Simulation summary

We ran HSE06 on the C-Sn pair (CO–SnIn) in c-indium oxide (charge 0, spin 1/2, on the In site with 6 O at a mean 2.18 Å, about C1 symmetry, nucleus: Sn with 5 O at 2.09 to 2.16 Å and 1 C at 2.12 Å, part of the defect, 2.12 Å from the atom with the most spin) (remark: the isotropic part lacks core polarization) and found that its smallest-magnitude principal value of the ¹¹⁹Sn hyperfine tensor is 517 MHz, its intermediate-magnitude principal component of the tin-119 hyperfine interaction is 531 MHz and its largest-magnitude ¹¹⁹Sn A-tensor principal component is 548 MHz.
We ran rev-vdW-DF2 on r2SCAN+rVV10 geometries on one Ar atom in non-crystalline LaAlO3 (remark: not checked against measurements; a learned potential made the glass; in some cells one of the path's saddles is unconfirmed, so the barrier may be too low, or counted from a lower form of the glass, or a structure isn't fully relaxed) and found that its 5-cell median of the bottleneck energy on the easiest diffusion path through the glass, relative to the most stable site is 2.54 eV.
We ran r2SCAN on the substitutional Al-Mo pair (both on Cu sites) in Cu (copper) in #225 (108-site supercell, pair separation 4.42 Å, lattice-site separation 4.37 Å, 2 common host neighbors) and found that its closest Mo-Cu contact is 2.57 Å and its off-center displacement of Mo is 0.01 Å.
We ran HSE06-D3//r2SCAN+rVV10 on F2 adsorbed on amorphous HfO2 (F: 6.7 nm⁻²) (coverage 0.84 per nm², reacted: split into 2 × F (on Hf), 1 F-F bond opened) (remark: not checked against measurements; one small patch, and a learned potential made the glass; the surface is metastable, as it has a lower form; other products may be lower) and found that its reactive adsorption energy from the gas (negative if exothermic) is -3.73 eV.
When a Ga atom (bonded to 4 O; 3.84 Å from the defect) at an O vacancy (charge +2; the missing O was bonded to 1 In, 1 Ga and 2 Zn; nearest metals In at 2.2 Å, Zn at 2.3 Å, Ga at 2.5 Å, Zn at 2.6 Å and In at 3.6 Å) in amorphous In-Ga-Zn-O (In:Ga:Zn = 3:2:1) is calculated with HSE06 on r2SCAN geometries (remark: such values missed their lab check; a learned potential made the glass; includes a lasting rearrangement of the glass), the ⁷¹Ga quadrupole coupling C_Q (eQV_zz/h) is 17.3 MHz.
When H loss from SiH3N(CH3)2* to give SiH2N(CH3)2* and H* on the Si-terminated (112) facet of tetragonal-phase WSi2 already carrying 8.0 Cl adatoms per nm² (A = 1.24 nm²) is calculated with r2SCAN+rVV10//rev-vdW-DF2 (remark: the same calculation in rev-vdW-DF2 missed its lab check on clean surfaces' barriers; the layer has a lower arrangement that the search missed; the surface itself rearranges; may include a further rebuilding of the surface; it binds differently on the clean surface), the TS energy shift, covered minus clean surface, gas-referenced is 2.20 eV.
When the etch step Cl2(g) → Cl (held as an anion, near the surface but with no covalent bond to it) + Cl (on the site's neighbour Si), with the surface's Si-Si parted, and Si-H formed (the first reaction of Cl2 near the Si-Si chain bond of (*Si)(*SiH)2SiH) on Si(110), with one H on each top Si atom (1.25 nm² cell) is calculated with r2SCAN+rVV10 (remark: the path was followed in a higher electronic state), the Δμ_⊥ per cell (initial surface → adsorbed products, outward positive) is -1.64 e Å.
We ran PBE0-D3(BJ)/SMD//B3LYP-D4 on the aqueous cleavage of the Si-O bond of Si(OH)-O at a bridgehead of the cage Si(OSiH2O)3SiH (a cluster model of SiO2) by water (helped by H3PO4) (3 additional explicit waters, etchant concentration 1 mol/L, associative mechanism, alternative to the lowest-energy path located) (remark: this method missed its lab check) and found that its activation free energy at 25 °C (largest rise from the reactants or any earlier minimum) is 86.0 kJ/mol.
We ran rev-vdW-DF2 on the reaction CH2CN* → CHCN* + H* on Al/Cu-terminated η2-CuAl(001) (axes b < c < a) (remark: this method missed its lab check) and found that its activation energy (E_a) relative to the adsorbed reactant state is 1.20 eV.
We ran r2SCAN+rVV10 on initially bare CoSi2(111), ending in a Si-Co-Si trilayer, after adsorbing 8.2 Br per nm² (1.10 nm² cell) and found that its back bonds broken per computational cell is 0.
When the reaction Ni(CH2CHCH2)Cp(g) + 16 N2O(g) → Ni(s) + 8 CO2(g) + 5 H2(g) + 16 N2(g) is calculated with CCSD(T) with measured sublimation enthalpies, the reaction enthalpy ΔH at T = 298 K is -48.84 eV.
When substitutional F on the O site in amorphous Ga-Zn-O (Ga:Zn = 1:5) (O site, d(Zn–O) = 1.88, 1.90 Å and d(Ga–O) = 1.98 Å in the defect-free cell) is calculated with HSE06 (remark: a learned potential made the glass; not checked against measurements; one site in one model), the Fermi level, counted upwards from the conduction band minimum, at which the ion takes two electrons and parts into a neutral O vacancy and a distant ion (charge +1) is 0.41 eV.
We ran r2SCAN ΔSCF on r2SCAN+rVV10 geometries on a C atom (in C3H9O2Si; bonded to 3 H and O; one of 2 alike) of the adsorbed product of the step O-H* + SiMe(OMe)3 → O-SiMe(OMe)2* + MeOH on α-cristobalite SiO2(101) with 4.9 single silanols per nm² (coverage 0.61 per nm²) (remark: not checked against measurements; the product may have lower forms) and found that its core-level C 1s binding-energy shift (relative to C bonded to 3 H and O in gaseous SiMe(OMe)3) is 0.19 eV, its initial-state part of the C 1s shift (relative to C bonded to 3 H and O in gaseous SiMe(OMe)3) is 0.86 eV and its final-state (screening) part of the C 1s shift (relative to C bonded to 3 H and O in gaseous SiMe(OMe)3) is -0.67 eV.
We ran LAK on r2SCAN geometries on an O atom (bonded to 2 In and 1 Ga at 1.78 to 2.14 Å) in amorphous In-Ga oxide (In:Ga = 2:1) (defect-free, quenched sample 8) (remark: such values missed their lab check; a learned potential made the glass) and found that its ¹⁷O C_Q is 4.86 MHz.
When an O atom (bonded to 3 In and 1 Zn; 2.30 Å from the defect) at an O vacancy (charge +2; the missing O was bonded to 3 In and 1 Zn; nearest metals Zn at 2.1 Å, In at 2.4 Å, In at 2.5 Å, In at 2.6 Å and In at 3.1 Å) in amorphous In-Zn oxide (In:Zn = 5:1) is calculated with LAK on r2SCAN geometries (remark: such values missed their lab check; a learned potential made the glass), the ¹⁷O C_Q is 2.19 MHz.
We ran PBEsol on r2SCAN geometries on an extra Ge atom in amorphous TaC (relaxed from the largest voids, mean over sites) (remark: not checked against measurements; a learned potential made the glass; an estimate, as the glass settled further at some sites; the glass settled further at some sites) and found that its heat of solution relative to bulk Ge is 0.40 eV.
When the etch step (*N)SiF3 + HF(g) + NH3(g) → *NH + NH3(g) + SiF4(g) (HF breaking the last Si-N back bond, with NH3 as the proton's relay; once the site has reacted with 2 HF) on amorphous Si3N4 with 4.3 NH2 and 4.3 NH per nm² (at the Si that starts bonded to F at 1.58, F at 1.58, F at 1.58 and N at 1.67 Å, whose 1.67 Å bond breaks, 1.16 nm² cell) is calculated with r2SCAN+rVV10 (remark: one patch of a glass that a learned potential made; one site of one small amorphous model; the surface is metastable, as it has a lower form), the position of the slab's highest filled level prior to reaction, with the vacuum level set to zero is -5.13 eV and the lowest unoccupied level of the slab relative to the vacuum level before reaction is -1.17 eV.
We ran HSE06 on the Mn-P pair (MnGa–PN) in hexagonal gallium nitride (charge 0, spin 2, about C3v symmetry, nucleus: P with 1 Mn at 2.24 Å and 3 Ga at 2.24 Å, part of the defect, 2.24 Å from the atom with the most spin) (remark: the isotropic part lacks core polarization) and found that its isotropic hfcc a(³¹P) is -65.9 MHz and its ³¹P anisotropic hyperfine coupling constant b (A∥ = a + 2b) is -18.7 MHz.
When the Hf-Zr pair (HfLa–ZrLa) in hexagonal lanthanum oxide (charge +1, spin 1/2, about Cs symmetry, nucleus: La with 7 O at 2.36 to 2.79 Å, 6.49 Å from the atom with the most spin, mean of 2 alike) is calculated with DD-PBE0 on HSE06 geometries (remark: this charge is never the stable one), the spin density integrated over the atom's Voronoi cell is 0.003 electrons.
We ran ωB97M-V//ωB97X-D3(BJ) on the reactant complex of the gas-phase ligand exchange Al(CH3)2Cl + Si(CH3)3(N(CH3)2) → Al(N(CH3)2)(CH3)2 + SiCl(CH3)3 (spin multiplicity 1) (remark: not checked against measurements) and found that its enthalpy at 298 K with respect to the infinitely separated reactants is -121.5 kJ/mol.
We ran r2SCAN on O on C's site next to S on C's site in 4H-SiC in P63mc (4H polytype, charge +2, on the C site with 4 Si at 1.89 Å, atom: Si with 2 C at 1.87 to 1.88 Å, 1 O at 1.95 Å, 1 Si at 2.41 Å and 1 S at 2.46 Å, 2.0 Å from the defect) and found that its ground-state q_Bader(Si) is 1.97 e and its Δq_Bader(Si) relative to the pristine bulk is -0.76 e.
We ran transition-state theory on r2SCAN+rVV10 with PBEsol's prefactor on Bi/Pd(111) (single adatom) (remark: this method missed its lab check on barriers; the slab's magnetism may be an artefact) and found that its single-path hopping rate in the most favourable direction at 25 °C is 1.5e+10 s⁻¹ and its single-path hopping rate in the most favourable direction at 100 °C is 3.7e+10 s⁻¹.
We ran RPBE at r2SCAN's lattice on the P-vacancy pair (PSi–VSi) in HfSiO4 (hafnium silicate) in #141 (C1-symmetric defect with net charge 0) and found that its average P–O bond length over 4 bonds to the defect P is 1.549 Å and its O–O bond length at the defect is 1.335 Å.
We ran PBEsol (partly with r2SCAN force constants) + T-matrix and Boltzmann transport on a W-for-Al substitution (WAl) in AlSb (aluminum antimonide) in #216 (q = +1, 2 unpaired spins, without phonon-carrier scattering) (remark: the same calculation in r2SCAN missed its lab check on dopants that give free carriers; the defect's scattering is probably a little low; leaves out scattering by the defect's spin or reorientation) and found that its threshold defect concentration (10% decrease in lattice thermal conductivity κ_lat, 300 K) is 3.8e+18 per cm³ and its threshold defect concentration (50% decrease in lattice thermal conductivity κ_lat, 300 K) is 6.4e+19 per cm³.